Formula, Space group, Theory, Calculated band gap E_g [eV]
Hg2Pb2SeTe3, R-3m, PBEsol, 0.00